Crystal; Space group; System; Functional; Result
spinel cadmium chromium sulfide; -; +2.25% biaxial strain in (001), no Poisson relaxation; PET-OMat-S (machine-learned potential); lowest Γ-point phonon frequency excluding acoustic modes (imaginary reported as negative) 77.42 1/cm
AgCuCl2; P4/mmm; -; SevenNet-l3i5 (machine-learned potential); lowest Γ-point phonon frequency excluding acoustic modes (imaginary reported as negative) -104.5 1/cm
rhombohedral InGa₄AlP₆; R3; biaxially strained by -2% in the (0001) plane; DFT (PBEsol); "lowest Γ-point phonon frequency excluding acoustic modes (imaginary reported as negative) 67.21 1/cm; mean high-frequency relative permittivity 10.11; n∞ (orientational average) 3.179"
monoclinic Ga₃AlAs₂P₂; Cm; -; SevenNet-0 (machine-learned potential); lowest Γ-point phonon frequency excluding acoustic modes (imaginary reported as negative) 71.89 1/cm